When the (010) FeN₂ surface in Pnnm (t_film = 4.6 Å) is calculated with r²SCAN+SOC, the WF is 4.54 eV.